Calculated properties

GaN, Ca–vacancy complex (CaGa–VN), charge +1, spin 1/2, about Cs symmetry, nucleus: Ga with 4 N at 1.92 to 1.98 Å, 3.02 Å from the atom with the most spin, mean of 2 alike; DD-PBE0 on HSE06 geometries (remark: rough, as it's sensitive to the k-mesh; the isotropic part lacks core polarization); gallium-69 contact hyperfine constant: 25.3 MHz; ⁶⁹Ga anisotropic hyperfine parameter b (A∥ = a + 2b): 1.97 MHz